Within r²SCAN+rVV10, the etch step (*O)2SiF2 + ClF3(g) → (*O)SiF3 + *OClF2 (ClF3 breaking the Si-O back bond) on a-SiO2 (4.1 F/nm²) (Si site with initial bond lengths Si-F 1.56, 1.58 Å and Si-O 1.60, 1.61 Å, breaking the 1.61 Å bond, 1.45 nm² cell) (remark: one patch of a glass that a learned potential made; one site of one small amorphous model; the surface is metastable, as it has a lower form) is found to have an out-of-plane dipole change per cell at the transition state (relative to the surface before reaction, positive outwards) of 0.28 e Å and a change Δp in the outward component of the cell's electric dipole moment from the starting surface to the final state with products adsorbed of -0.12 e Å.
Within r²SCAN+rVV10, the etch step (*Si)GeCl3 → *SiCl + GeCl2(g) (GeCl2 leaving; once the site has reacted with 2 HCl) on (2×1)-reconstructed Si0.5Ge0.5(100) surface with each dimer atom terminated by one chlorine atom (1.22 nm² cell, at the germanium atom that initially has bonds of 2.15, 2.15 and 2.15 Å to chlorine and 2.43 Å to silicon and loses the 2.15 and 2.43 Å bonds) (remark: includes the strain of a crowded layer; one random arrangement of the alloy) is found to have an out-of-plane dipole change per cell at the transition state (relative to the surface before reaction, positive outwards) of 0.03 e Å, a q_Hirshfeld(reacting Si, TS) of 0.07 e, a q_Hirshfeld(reacting Ge, TS) of 0.28 e and a q_Hirshfeld(reacting Cl, TS) of -0.07 e.
The etch step (*Ge)2(*GeH)Ge• + SF4(g) → (*Ge)2(*GeH)GeF + SF3(g) (the dangling bond taking F from SF4) on Ge(100)-(2×1):H with one H per dimer atom (periodic slab with a lateral area of 1.28 nm²) was studied in r²SCAN+rVV10 (remark: a structure isn't fully relaxed), where its outward surface dipole change per cell from before to after the step, with any gas-phase product removed equals -0.20 e Å.
The reaction O-H* + Ge2H6 → O-GeH3* + GeH4 (first ligand exchange; GeH3 = germyl) on hydroxylated α-Al2O3(0001), with 15.3 bridging OH per nm² (1.37 nm² cell) was studied in r²SCAN+rVV10, where its outward dipole moment change Δμ per cell after the reaction step, relative to the surface before it, excluding any gas-phase product equals -0.06 e Å.
Within r²SCAN+rVV10, the etch step (*Si)2(*SiH)Si• + HF(g) → (*Si)2(*SiH)SiF + H(g) (the dangling bond taking F from HF) on Si(100)-(2×1):H with one H per dimer atom (periodic slab with a lateral area of 1.18 nm²) is found to have an outward surface dipole change per cell from before to after the step, with any gas-phase product removed of -0.12 e Å.